According to ωB97M-V/SMD//B3LYP-D4, the second intermediate in the aqueous cleavage of the Si-N bond of Si(NH2)3-N(CH3)2 (a cluster model of SiCN) by F⁻ (3 further explicit waters, etchant at 1 mol/L, associative path; at this point: adduct) has a Wiberg bond index of the Si–N bond to the leaving group of 0.39, a partial charge on the central Si from IAO population analysis of 1.75 e, a partial charge on the leaving nitrogen from intrinsic atomic orbital analysis of -0.49 e and a bond order (Wiberg) of the new Si–F linkage of 0.47.
At the r2SCAN + Boltzmann transport with a constant relaxation time level, GaPdLu in Pnma (r2SCAN structure, axes b < a < c) (remark: this method missed its lab check on Hall coefficients for a constant mean free path; a component's sign depends on the scattering that is assumed; may not be converged; so anisotropic that a polycrystal's value can lie far from the mean) shows an ordinary Hall coefficient for B ∥ a and ωcτ ≪ 1 at 295 K (RH < 0 for electrons) of 2.35 ×10⁻¹⁰ m³/C, a weak-field ordinary Hall coefficient at 295 K with the magnetic field along the b axis of 0.157 ×10⁻¹⁰ m³/C, an initial slope dρ_H/dB of the ordinary Hall resistivity at 295 K for B ∥ c (negative if electron-like) of -0.126 ×10⁻¹⁰ m³/C and a low-field ordinary Hall constant at 295 K, averaged over field directions (positive if hole-like) of 0.795 ×10⁻¹⁰ m³/C.
At the PBEsol level, an NbOI2-type monolayer of NbOCl2 (at +2% strain along the metal-oxygen chain axis with the other axis held, in a form with the cell's two metals shifted opposite ways, on the polar form's lattice) (remark: not checked against measurements) shows an energy relative to the polar phase of 17.22 meV per 8-atom cell.
At the transition-state theory on optB88-vdW//r2SCAN+rVV10 level, the reaction Si-H* + SiMe3(NMe2) → Si-NMe2* + SiHMe3 (SiMe3(NMe2) = (dimethylamino)trimethylsilane) on Si(110), with one H on each top Si atom (1.25 nm² cell, gas at 10 Pa) (remark: r2SCAN+rVV10 missed its lab check on sticking probabilities; with estimated vibrations) shows a log10 of net reaction events per site per second at 150 °C, disregarding competing reactions of -24.7, a log10 of net reaction events per site per second at 250 °C, disregarding competing reactions of -20.5, a log10 of net reaction events per site per second at 350 °C, disregarding competing reactions of -17.6 and a log10 of net reaction events per site per second at 450 °C, disregarding competing reactions of -15.5.
According to HSE06 on r2SCAN+rVV10 geometries, a free-standing (101) slab of polar orthorhombic (Pca21) HfO2 with 8 cation layers (polar axis c, with 1 × (NH2⁻ added on the positive face and H⁺ added on the negative face) per 36 Å² cell) (remark: not checked against measurements) has an E_surf (mean of both faces, relative to the crystal and free NH3 at 0 K) of 1.4 J m⁻², an energy measured from the monoclinic (P21/c) bulk and a reservoir of free NH3 at 0 K of 467.5 meV per cation, a bulk energy difference ΔE, parent phase minus monoclinic (P21/c) phase of 72.4 meV per cation and a formation energy per pair of surface charges from the clean film and NH3 (negative when energetically favoured) of -2.417 eV.
According to PBE0-D3(BJ)//ωB97X-D3(BJ), gaseous NbBr2 (name: niobium dibromide) (remark: not checked against measurements) has an ionisation energy (vertical) of 8.22 eV, an adiabatic IE of 7.88 eV and a VEA of 1.48 eV.
According to HSE06-D3(BJ)//r2SCAN+rVV10, the etch step NF3(g) → F (on 1 Ti) + F (on 2 Ti) + NF (on 1 O), which frees NOF (NF3 breaking its N-F bond) on bare anatase TiO2(101) (1.16 nm² cell) (remark: not checked against measurements) has an activation energy from the adsorbed state of 1.08 eV, a relative energy of the transition state, with the separated reactants as zero of 0.73 eV, a reverse barrier of 4.37 eV and an overall barrier height, max(Ej − Ei) for state j after state i of 1.08 eV.
According to r2SCAN, NiAl (nickel monoaluminide) in Pm-3m (under a constant hydrostatic pressure of 8 GPa, in shear on (110) along [001], other stresses relaxed, stress and strain counted from the hydrostatic state) has a Cauchy shear stress at 1.4% shear strain of 2.11 GPa, a Cauchy shear stress at 3.5% shear strain of 5.27 GPa, a Cauchy shear stress at 7% shear strain of 10.2 GPa, a Cauchy shear stress at 10.5% shear strain of 14.5 GPa, a Cauchy shear stress at 14% shear strain of 17.9 GPa and a Cauchy shear stress at 17.5% shear strain of 20.1 GPa.